Calculated properties

[MACE-MPA-0 (machine-learned potential)] Hg2SiGeN4 (space group No. 156), 1 + 1 superlattice: formation energy = 0.4 eV per atom
[DFT (r2SCAN)] PbAl2BaSi (space group No. 156) (remark: doubtful: it includes the strain energy of another functional's geometry): formation energy = -0.3 eV per atom
[PET-OMat-S (machine-learned potential)] MgZnCd2Te4 (space group Pmm2), 1 + 1 superlattice: formation energy = -0.6 eV per atom
[DFT (LDA)] In2Ga2Sb3P (space group Cmm2), 1 + 1 superlattice: formation energy = -0.1 eV per atom